Task: estimate the DFT (r2SCAN) result for monoclinic La3Au2In4 [C2/m].
Answer: elastic constant (C44) 38.8 GPa, elastic constant (C55) 32.9 GPa, elastic constant (C66) 38.1 GPa, elastic constant (C15) -7.1 GPa, elastic constant (C25) -8.5 GPa and elastic constant (C35) -12.6 GPa

Task: estimate the r2SCAN + spin-orbit coupling result for cubic NbRhGe [F-43m].
Answer: valence spin splitting 29 meV, conduction spin splitting 0.00 meV and conduction spin splitting coefficient α 0.05 eV Å

Task: estimate the DFT (r2SCAN) result for trigonal RbNaSeO3 [P-3m1].
Answer: shear modulus 19.4 GPa, Young's modulus 49.2 GPa, Poisson ratio 0.27, density 3.90 g/cm³, hydrostatic bulk modulus 35.3 GPa and universal anisotropy index 1.9

Q: What does DFT (r2SCAN) give for tetragonal La2Zn5Si3 [P4mm]?
A: The electrons per atom (filled shells, Si 3p) is 3.5 and the band centre from the Fermi level (filled shells, Si 3p) is -3.64 eV.

Q: What does DFT (r2SCAN) give for monoclinic Ca3B2S6 [C2/c]?
A: The electrons per atom (filled shells, B 2p) is 2.3, the electrons per atom (filled shells, S 3p) is 4.9 and the band centre from the valence band top (filled shells, S 3p) is -2.48 eV.

Task: estimate the r2SCAN + spin-orbit coupling result for tetragonal RbBaPaS4 [I4mm].
Answer: valence spin splitting 0.00 meV, valence spin splitting coefficient α 0.05 eV Å and conduction spin splitting 0.00 meV

Task: estimate the r2SCAN+U+rVV10 result for TlMnSbCl6 [P312].
Answer: electron density of states mass 2.2 m_e, effective density of conduction states at 300 K 8.5e+19 per cm³, distance to the next conduction band of its spin 0.01 eV, hole mass 2.4 m_e, hole density of states mass 2.2 m_e and effective density of valence states at 300 K 8.2e+19 per cm³

Task: estimate the hybrid DFT (HSE06) result for monoclinic FrTiSe2 [C2/c].
Answer: calculated least direct gap 2.04 eV and calculated band gap with spin-orbit coupling 1.90 eV

Task: estimate the DFT (r2SCAN) result for orthorhombic Sr2Ni9Ga [Cmmm].
Answer: electrons per atom (filled shells, Ni 3d) 8.9, band centre from the Fermi level (filled shells, Ni 3d) -1.72 eV, electrons per atom (filled shells, Ga 4s) 1.4, band centre from the Fermi level (filled shells, Ga 4s) -7.09 eV, electrons per atom (filled shells, Ga 4p) 2.7 and band centre from the Fermi level (filled shells, Ga 4p) -3.28 eV

Task: estimate the r2SCAN+rVV10 result for orthorhombic Rb2AgSrI5 [Cmc21].
Answer: field gradient Vzz (Ag) 6.55 ×10²¹ V/m², field gradient's asymmetry (Ag) 0.39, field gradient Vzz (Sr) -2.02 ×10²¹ V/m², field gradient's asymmetry (Sr) 0.69, quadrupole coupling size (Sr) 14.9 MHz and highest NQR line (Sr) 2.38 MHz

Q: What does DFT (r2SCAN) give for hexagonal Y3Rh2In3 [P-62m]?
A: The permittivity at 633 nm (ε1) is -6.3 and the permittivity at 633 nm (ε2) is 14.

Task: estimate the r2SCAN+rVV10 result for MgSnI4 [C2/m].
Answer: energy of formation -0.9 eV per atom

Q: What does DFT (r2SCAN) give for YbNi [Pnma]?
A: The largest spin moment within a sphere is 0.32 μB and the best other order less best altermagnet is -1.7 meV per magnetic atom.

Task: estimate the r2SCAN+rVV10 result for CdInSbTe [R3m].
Answer: mean electron mass 0.05 electron masses

Q: What does DFT (r2SCAN) give for monoclinic Mg3AuGa3 [C2/m]?
A: The mean Bader charge (Mg) is 1.56 e, the mean Bader charge (Au) is -1.89 e and the mean Bader charge (Ga) is -0.93 e.

Q: What does DFT (r2SCAN) give for hexagonal ZrSn2 [P6222]?
A: The reflectance (450 nm) is 53 %, the reflectance (550 nm) is 55 %, the reflectance (633 nm) is 56 % and the reflectance (650 nm) is 57 %.

Q: What does hybrid DFT (HSE06) give for triclinic C14H20N2S2 [P-1]?
A: The calculated band gap is 4.1 eV.

Task: estimate the DFT (r2SCAN) result for the 119Sn Mössbauer spectrum of cubic TaMnRuSn [F-43m].
Answer: isomer shift against CaSnO3 or SnO2 (Sn) 1.12 mm/s and quadrupole splitting (Sn) 0.00 mm/s

Task: estimate the DFT (r2SCAN) result for orthorhombic RhCu3Al6 [Pnnm].
Answer: unscreened plasma energy of free electrons 5.78 eV, least unscreened plasma energy over polarisations 5.04 eV, lowest plasmon 16.68 eV, sunlight absorbed by an opaque piece 36 %, daylight through a 10 nm film 16 % and width of hyperbolic range 0.00 eV

Q: What does r2SCAN+rVV10 give for tetragonal Ba4SbTe2 [I41/amd]?
A: The net moment is 0.1 μB per atom.

Q: What does r2SCAN+U give for orthorhombic Fe2PtO6 [Pnnm]?
A: The resistivity times mean free path along worst axis is 273 ×10⁻¹⁶ Ω m².

Q: What does DFT (r2SCAN) give for CaAu5In2 [Immm]?
A: The quadrupole coupling size (In) is 211 MHz and the highest NQR line (In) is 32.2 MHz.

Q: What does DFT (r2SCAN) give for tetragonal Pd9Ag2Sn [P4/mmm]?
A: The mean Bader charge (Pd) is -0.14 e, the mean Bader charge (Ag) is 0.16 e and the mean Bader charge (Sn) is 0.93 e.

Q: What does DFT (r2SCAN) give for hexagonal Fr3BiF8 [P63mc]?
A: The volume is 22 Å³ per atom.

Q: What does r2SCAN+rVV10 give for triclinic C14H11NO4S [P-1]?
A: The distance to the next valence band is 0.07 eV.

Task: estimate the DFT (r2SCAN) result for tetragonal SrMgIn2 [P4/mmm].
Answer: interband ε2 (0.5 eV) 54, interband ε2 (0.75 eV) 46, interband ε2 (1 eV) 33, interband ε2 (1.25 eV) 23, interband ε2 (1.5 eV) 20 and interband ε2 (2 eV) 10

Q: What does DFT (r2SCAN) give for tetragonal ScZrCo2 [P4/mmm]?
A: The states at the Fermi level per eV per atom of its element (Sc 3d) is 0.32, the states at the Fermi level per eV per atom of its element (Zr 4d) is 0.43 and the states at the Fermi level per eV per atom of its element (Co 3d) is 0.15.

Task: estimate the DFT (r2SCAN) result for rhombohedral Sc2MoAl3 [R-3m].
Answer: log moment slope with log volume 1.21 and hydrostatic bulk modulus 112 GPa

Task: estimate the DFT (r2SCAN) result for tetragonal CaRuPF [P4/nmm].
Answer: shear modulus 49.2 GPa, Young's modulus 127 GPa, Poisson ratio 0.29, density 5.02 g/cm³, hydrostatic bulk modulus 93.5 GPa and universal anisotropy index 0.98

Task: estimate the DFT (r2SCAN) result for La3RuGa3Ge2 [P-62m].
Answer: permittivity at 633 nm (ε1) 15 and permittivity at 633 nm (ε2) 23

Q: What does r2SCAN+rVV10 give for rhombohedral RbTlAg2Cl6 [R3]?
A: The energy above hull is 42 meV/atom, the cohesive energy is 2.84 eV/atom, the density is 4.47 g/cm³ and the formation energy with spin-orbit coupling is -1.089 eV/atom.

Q: What does DFT (r2SCAN) give for hexagonal Gd(OH)3 [P63/m]?
A: The mean Bader basin volume (Gd) is 13.7 Å³, the mean Bader basin volume (O) is 13.5 Å³ and the mean Bader basin volume (H) is 2.9 Å³.